DFT results

| Compound | Space group | Theory | E_f [eV atom⁻¹] |
|---|---|---|---|
| Sr₂AsI | R3̄m, #166 | r2SCAN+rVV10 | -1.7 |
| Ra2BaZrO5 | P4/mmm | r²SCAN | -3.1 |
| CdThAs₂O₈ | I4̄, #82 | r2SCAN+rVV10 | -2.2 |
| AuAgTe₂ | P4/mmm, #123 | r2SCAN+rVV10 | 0.0 |
| GdSI | Pmmn, #59 | r2SCAN+D4 | -2.1 |
| IrRh₂Re | Cmcm, #63 | r²SCAN | -0.1 |
| manganese(III) oxychloride | P2₁/m, #11 | r2SCAN+rVV10 | -1.8 |
| Ni₄LaCa | P6₃mc, #186 | r²SCAN | -0.2 |